Computed values

According to DFT (PBEsol), a (010) slab of Cd2Zn2Se3Te in Cm (10.5 Å film) has a nearest-neighbor distance averaged over all atoms of 2.495 Å, a slab thickness d between the centres of the outermost atoms of 9.439 Å and a shortest interatomic distance d_min of 2.376 Å.